First-principles data

ωB97M-V with measured sublimation enthalpies and rev-vdW-DF2's formation energy of the solid predicts that the reaction 2 Ru(Me-amd)2(CO)2(g) + 3 SiH3CH3(g) → Ru2Si3(s) + 4 CH3NCCH2(g) + 3/2 C2H2(g) + 4 HCN(g) + 4 CO(g) + 27/2 H2(g) (Me-amd: N,N'-dimethylacetamidinate) (remark: this method missed its lab check) has a ΔrH(298 K) of 15.80 eV.